DFT results

Calculations on a crystalline Cu electrode on a-HfSiO4 with r2SCAN with HSE06 band edges (remark: a learned potential made the glass; doubtful) yield a ΦBp of 4.018 eV.